First-principles data

| formula | system | functional | remark | result |
|---|---|---|---|---|
| clean Ru(0001) surface | reaction HfCp(NMe2)3 → C11H22HfN3* + H* (by C-H scission; HfCp(NMe2)3 = (cyclopentadienyl)tris(dimethylamido)hafnium) at a full inhibitor layer of CF3COOH (bound by CF3COOH → C2O2F3* + ½ H2; 6.3 per nm²), less one molecule per cell,, 1.57 nm² of surface per supercell | r2SCAN+rVV10 | not checked against measurements; a product has no bond to the surface, and might desorb | reaction energy to the adsorbed products, relative to the separated reactants -1.20 eV |
| reaction PhEt* → cyclo[C(CHCH3)CHCHCHCHCH]* + H* on Mo(110) | PhEt: ethylbenzene | optB88-vdW//rev-vdW-DF2 | not checked against measurements | energy of reaction with all species adsorbed separately -0.59 eV |